According to r2SCAN+rVV10, FrLiCdS2 [I-4m2] has an energy separation ΔE to the next valence band of 0.02 eV.

At the DFT (r2SCAN) level, Li4TiTe3O12 [P2] shows an energy separation ΔE to the next valence band of 1.21 eV.

According to r2SCAN+rVV10, C11H6Li2N6O [Ima2] has an energy separation ΔE to the next valence band of 0.00 eV.

At the r2SCAN+rVV10 level, C11H11N9O3 [P-1] shows an energy separation ΔE to the next valence band of 0.00 eV.

According to r2SCAN+rVV10, K3PmHo2S6 [C2/m] has an energy separation ΔE to the next valence band of 0.00 eV.

According to r2SCAN+rVV10, BaSn2I6 [R-3m] has an energy separation ΔE to the next valence band of 0.17 eV.

At the r2SCAN+rVV10 level, Rb2NaAsCl6 [I4/m] shows an energy separation ΔE to the next valence band of 0.77 eV.

At the DFT (r2SCAN) level, FrClF4 [C2/c] shows an energy separation ΔE to the next valence band of 0.00 eV.